DFT results

One impact of a neutral 25 eV He atom on fluorinated m-HfO2(-111) slab with F coverage of 18.3 nm⁻² (normal incidence, aimed 0.1 Å from the highest Hf atom, on a line passing 0.54 Å from an F 1.8 Å above the top and 0.10 Å from an Hf at the top, slab at 0 K) was studied in r²SCAN molecular dynamics (remark: one trajectory, not a mean), where its He projectile depth at deepest penetration (from the topmost host atom, positive downward) equals -1.60 Å, its distance of closest approach between the projectile and any F atom equals 0.92 Å, its distance of closest approach between the projectile and any Hf atom equals 2.18 Å, its distance of closest approach between the projectile and any O atom equals 1.91 Å, its maximum recoil energy of any O target atom equals 0.13 eV and its maximum recoil energy of any Hf target atom equals 0.23 eV.